{"compound": "Re4Cr4Mo4Si23", "space_group": "C2, monoclinic", "system": "(261)-oriented surface, non-spin-polarized", "method": "DFT-r2SCAN", "remark": "may be polar", "surface energy γ [J m-2]": 2.1}
{"compound": "PbO", "space_group": "P4/n, tetragonal", "method": "HSE06+D3", "net magnetic moment μ [μ_B/atom]": 0.0}
{"compound": "In2Nb2C", "space_group": "P-3m1, trigonal", "method": "DFT-r2SCAN", "net magnetic moment μ [μ_B/atom]": 0.0}
{"compound": "In2Zn7As2Se7", "space_group": "F222, orthorhombic", "method": "DFT-r2SCAN", "volume per atom [Å3/atom]": 24}
{"compound": "ordered Hf1.5Ti0.5Te", "space_group": "P4mm, tetragonal", "method": "r2SCAN+D4", "volume per atom [Å3/atom]": 24}
{"compound": "Cr10Al4O21", "space_group": "R3, rhombohedral", "method": "DFT-HSE06", "volume per atom [Å3/atom]": 9}
{"compound": "GaNi2Ac2", "space_group": "Immm, orthorhombic", "method": "DFT-r2SCAN", "formation energy [eV atom⁻¹]": -0.3}
{"compound": "ordered In1.5Al0.5O3", "space_group": "Pnma, orthorhombic", "system": "(121)-oriented surface", "method": "DFT-r2SCAN", "surface energy γ [J m-2]": 1.2}